In3Hf6N4 (0001) in P-6m2, #187 was studied in r2SCAN, where its work function φ equals 4.22 eV. Within r2SCAN, the (101) surface of Nb2OsB2 in P4/mnc is found to have a work function φ of 4.46 eV. Within r2SCAN, the (10-10) surface of Cu4S3 in P63/m is found to have a work function φ of 5.98 eV. Within r2SCAN, Sr4NiOsO8 (010) in Cmmm, #65 is found to have a work function φ of 2.75 eV. Within r2SCAN+rVV10, the (10-12) surface of MgAlB4 in P6/mmm is found to have a work function φ of 3.97 eV. ε-NiIn (30-31) (no spin) was studied in r2SCAN, where its work function φ equals 4.31 eV. Hg4Hf5N4 (0001) in P6_3/mmc, #194 was studied in r2SCAN, where its work function φ equals 4.49 eV. Within r2SCAN, a (100) slab of Mo2P (dimolybdenum phosphide) in Pnma, #62 is found to have a work function φ of 4.59 eV. Within r2SCAN, the (151) surface of Pd3Pb3Bi4 in Cmcm is found to have a work function φ of 4.04 eV. Sm3Ru2In (100) in Cmcm, #63 was studied in r2SCAN+rVV10, where its work function φ equals 3.32 eV. The (01-15) surface of Ti2Be2C3 in R-3m was studied in r2SCAN, where its work function φ equals 4.24 eV. Within r2SCAN, the (11-26) surface of Pt2Bi3 in R-3 is found to have a work function φ of 4.29 eV. AlIr2O6 (11-1) in P2_1/c, #14 was studied in r2SCAN, where its work function φ equals 6.57 eV. Within r2SCAN, Mo5Ga (10-14) in P-3m1, #164 is found to have a work function φ of 4.36 eV. Within r2SCAN, Lu2Co3Ga (10-11) in P6_3/mmc, #194 is found to have a work function φ of 3.12 eV. The (001) surface of Ba2La3Al2O9 in I4/mmm was studied in r2SCAN, where its work function φ equals 2.33 eV. Within r2SCAN+rVV10, RbLa2InGeTe2 (10-13) in P6_3/mmc, #194 is found to have a work function φ of 3.17 eV. Within r2SCAN+rVV10, NaPt3In5Ga (0001) in P-3m1, #164 is found to have a work function φ of 2.52 eV. Within r2SCAN, ordered W3Ge0.5Si0.5 (001) in Pmma, #51 is found to have a work function φ of 4.50 eV. Co5Al4Si (105) in P4/mmm, #123 was studied in r2SCAN, where its work function φ equals 4.86 eV. Within r2SCAN+rVV10, PtCuZn2 (112) in I4/mmm, #139 is found to have a work function φ of 4.90 eV. Within r2SCAN, La3YIr2 (0001) in R-3m, #166 is found to have a work function φ of 2.62 eV. Within PBEsol, BiPd2RhTe2 (013) in Pnma, #62 is found to have a work function φ of 4.61 eV. BiRh3Te2 (310) in Cmcm, #63 was studied in r2SCAN+rVV10, where its work function φ equals 4.57 eV.